First-principles data

With N12, we obtain for Mo₂VZrN₄ (space group P2/m, #10) (P2/m site ordering, fraction of unlike pairs = 22%) (remark: doubtful: it includes the strain energy of another functional's geometry) an E_rel (reference: P2/m ordering, 44% unlike pairs) of 4.285 meV atom⁻¹.